Simulation summary

Compound & Symmetry & Functional & Absorption cross section per unit volume of a small sphere in water from 400 to 700 nm [μm²/μm³] & Absorption cross section per unit volume of a small sphere in water from 700 to 1350 nm [μm²/μm³] \\
\hline
PdRhRuTa & Pmmm, orthorhombic & r2SCAN meta-GGA & 7.3 & 3.4 \\
Ba2AuIn4Ge3 & P-4m2 & r2SCAN meta-GGA & 15 & 4.8 \\
Cu$_{5}$Pt$_{5}$La$_{2}$ & Pmmm, orthorhombic & r2SCAN meta-GGA & 15 & 4.2 \\
Mg$_{6}$Sr$_{2}$Ge$_{3}$ & P-62m, hexagonal & r2SCAN meta-GGA & 12 & 4.4 \\
Zn$_{5}$Ca$_{2}$Ge & Cmcm, orthorhombic & r2SCAN meta-GGA & 18 & 5.5 \\
Pd$_{4}$TiSc & Cmcm, orthorhombic & r2SCAN meta-GGA & 11 & 4.8 \\
Sc$_{4}$GeAsS$_{2}$ & P2/m, monoclinic & r2SCAN meta-GGA & 16 & 8.3 \\
Zn$_{9}$AuPd$_{2}$ & P4/mmm, tetragonal & r2SCAN meta-GGA & 18 & 2.5 \\
TaTiHf$_{2}$N & P4/mmm, tetragonal & r2SCAN meta-GGA & 15 & 5.0 \\
AlAu$_{2}$ & Pnma, orthorhombic & r2SCAN meta-GGA & 11 & 2.8 \\
Al$_{4}$Rh$_{3}$Ru & Pmmm, orthorhombic & r2SCAN meta-GGA & 17 & 7.3 \\
Sn$_{4}$ZnAu$_{3}$Ba$_{2}$ & P-4m2, tetragonal & r2SCAN meta-GGA & 18 & 7.5 \\
PdSe$_{2}$ & Pbcn, orthorhombic & r2SCAN meta-GGA & 25 & 6.3 \\
Mg3ZnIn2 & P4/mmm & r2SCAN meta-GGA & 6.0 & 2.4 \\
Ca6Mg5Ag & Cmmm & r2SCAN meta-GGA & 38 & 6.9 \\
HfIrAl & Pnma & r2SCAN meta-GGA & 13 & 5.1 \\